Simulation summary

According to LAK on r2SCAN geometries, an O atom (bonded to 1 Ga and 3 Zn; 3.77 Å from the defect) at an O vacancy holding one H (charge -1; as H on metal; the missing O was bonded to 2 In and 2 Ga; nearest metals Ga at 1.8 Å, Ga at 2.3 Å, In at 2.5 Å, Zn at 3.4 Å and In at 3.5 Å) in amorphous InGaZnO4 (cooled at 270 K/ps) (remark: such values missed their lab check; a learned potential made the glass; the structure isn't a minimum in HSE06; it may ionize in a larger cell; metals trap two of the electrons, and in HSE06 such forms are almost never as stable as charge +1; includes a lasting rearrangement of the glass) has a ¹⁷O quadrupolar coupling constant C_Q of 1.46 MHz. According to LAK on r2SCAN geometries, an O atom (bonded to 3 In and 1 Ga at 1.86 to 2.44 Å) in amorphous oxide with a metal composition of In:Ga:Zn = 4:1:1 (defect-free, quenched sample 4) (remark: such values missed their lab check; a learned potential made the glass) has a ¹⁷O quadrupolar coupling constant C_Q of -3.03 MHz. At the r2SCAN meta-GGA level, an O atom (bonded to 3 In and 1 Ga; 3.60 Å from the defect) at interstitial H (charge -1; as a hydroxyl; nearest metals Zn at 2.4 Å, In at 2.7 Å, In at 2.8 Å, Ga at 2.9 Å and In at 3.1 Å) in amorphous oxide with a metal composition of In:Ga:Zn = 2:2:1 (remark: such values missed their lab check; a learned potential made the glass; metals trap two of the electrons, and in HSE06 such forms are almost never as stable as charge +1) shows a ¹⁷O quadrupolar coupling constant C_Q of -2.82 MHz and a quadrupolar asymmetry parameter ηQ of 0.80. At the LAK on r2SCAN geometries level, an O atom (bonded to 2 In, 1 Ga and 1 Zn; 3.90 Å from the defect) at interstitial H (charge +1; as a hydroxyl; nearest metals In at 2.5 Å, In at 2.6 Å, In at 2.7 Å, In at 2.9 Å and In at 3.1 Å) in amorphous oxide with a metal composition of In:Ga:Zn = 10:1:1 (remark: such values missed their lab check; a learned potential made the glass; includes a lasting rearrangement of the glass) shows a ¹⁷O quadrupolar coupling constant C_Q of 2.62 MHz. According to r2SCAN meta-GGA, an O atom (bonded to 3 In; 3.13 Å from the defect) at an O vacancy (charge +2; the missing O was bonded to 3 In and 1 Zn; nearest metals Zn at 2.1 Å, In at 2.2 Å, In at 2.8 Å, In at 2.9 Å and Ga at 3.1 Å) in amorphous oxide with a metal composition of In:Ga:Zn = 2:1:1 (remark: such values missed their lab check; a learned potential made the glass; includes a lasting rearrangement of the glass) has a ¹⁷O quadrupolar coupling constant C_Q of 4.09 MHz and a quadrupolar asymmetry parameter ηQ of 0.76. According to r2SCAN meta-GGA, an O atom (neighbours Ga at 1.86 Å (which has 4 O), Zn at 1.96 Å (4 O), In at 2.15 Å (5 O), Zn at 2.29 Å (4 O); 2.83 Å from the defect) at an O vacancy (charge +2; the missing O was bonded to 1 In, 1 Ga and 2 Zn; nearest metals In at 2.2 Å, Zn at 2.6 Å, Zn at 2.8 Å, Ga at 2.9 Å and Zn at 3.0 Å) in amorphous oxide with a metal composition of In:Ga:Zn = 5:1:6 (remark: such values missed their lab check; a learned potential made the glass; the structure isn't a minimum in HSE06) has a ¹⁷O quadrupolar coupling constant C_Q of 4.56 MHz and a quadrupolar asymmetry parameter ηQ of 0.74. At the HSE06 on r2SCAN geometries level, an O atom (bonded to 3 In and 1 Zn; 2.96 Å from the defect) at interstitial H (charge -1; as H on metal; nearest metals Zn at 1.7 Å, In at 1.9 Å, In at 2.9 Å, Zn at 3.1 Å and In at 3.5 Å) in amorphous oxide with a metal composition of In:Ga:Zn = 5:1:3 (remark: such values missed their lab check; a learned potential made the glass; usually not the lowest form at this charge; includes a lasting rearrangement of the glass) shows a ¹⁷O quadrupolar coupling constant C_Q of 1.74 MHz. According to HSE06 on r2SCAN geometries, an O atom (bonded to 1 In and 2 Ga; 2.61 Å from the defect) at interstitial H (charge -1; as a hydroxyl; nearest metals Ga at 2.6 Å, Ga at 2.6 Å, In at 2.8 Å, Ga at 3.1 Å and Ga at 3.1 Å) in amorphous InGaO_x (In/Ga = 1/5) (remark: such values missed their lab check; a learned potential made the glass; metals trap two of the electrons, and in HSE06 such forms are almost never as stable as charge +1) has a ¹⁷O quadrupolar coupling constant C_Q of 5.96 MHz. According to r2SCAN meta-GGA, an O atom (bonded to 2 In and 1 Ga; 2.10 Å from the defect) at interstitial H (charge +1; as a hydroxyl; nearest metals In at 2.7 Å, In at 2.8 Å, In at 2.9 Å, In at 2.9 Å and In at 3.0 Å) in amorphous oxide with a metal composition of In:Ga:Zn = 2:3:1 (remark: such values missed their lab check; a learned potential made the glass) has a ¹⁷O quadrupolar coupling constant C_Q of 5.19 MHz and a quadrupolar asymmetry parameter ηQ of 0.39. According to r2SCAN meta-GGA, an O atom (bonded to 2 In and 1 Ga; 2.54 Å from the defect) at an O vacancy (charge +2; the missing O was bonded to 3 In; nearest metals In at 1.9 Å, In at 2.3 Å, In at 2.4 Å, In at 3.1 Å and Ga at 3.2 Å) in amorphous InGaO_x (In/Ga = 1/1) (remark: such values missed their lab check; a learned potential made the glass) has a ¹⁷O quadrupolar coupling constant C_Q of -3.47 MHz and a quadrupolar asymmetry parameter ηQ of 0.74. At the HSE06 on r2SCAN geometries level, an O atom (bonded to 1 In, 1 Ga and 1 Zn; 2.89 Å from the defect) at an O vacancy holding one H (charge -1; as H on metal; the missing O was bonded to 1 In, 2 Ga and 1 Zn; nearest metals Ga at 1.6 Å, In at 1.8 Å, Ga at 2.1 Å, Zn at 2.6 Å and Zn at 3.6 Å) in amorphous oxide with a metal composition of In:Ga:Zn = 1:2:1 (remark: such values missed their lab check; a learned potential made the glass; metals trap two of the electrons, and in HSE06 such forms are almost never as stable as charge +1) shows a ¹⁷O quadrupolar coupling constant C_Q of 4.97 MHz. According to r2SCAN meta-GGA, an O atom (bonded to 2 In and 1 Zn; to 3 In and 1 Zn without the defect; 1.82 Å from the defect) at an O vacancy holding one H (charge +1; as H on metal; the missing O was bonded to 3 In and 1 Zn; nearest metals Zn at 2.2 Å, In at 2.2 Å, In at 2.3 Å, In at 2.3 Å and Zn at 3.4 Å) in amorphous InZnO_x (In/Zn = 2/1) (remark: such values missed their lab check; a learned potential made the glass) has a ¹⁷O quadrupolar coupling constant C_Q of 4.47 MHz and a quadrupolar asymmetry parameter ηQ of 0.53.